Computed values

formula, space group, method, net magnetic moment [μB per atom]
CdCa2Sb2, Pnma, GGA-PBE, 0.0